1. molybdenum tin platinum telluride (MoSnPtTe6) (Cm, #8): LDA DOS within ~0.2 eV of E_F 0.694 states/eV per atom
2. VFe2Ni3 (P4/mmm), +1.6% biaxial strain in the (001) plane: PBEsol DOS within ~0.2 eV of E_F 0.803 states/eV per atom, spin polarisation near the Fermi level -15.53 %, largest local spin magnetic moment μ_spin 2.533 μB, mean biaxial stress (tension positive) 4.438 GPa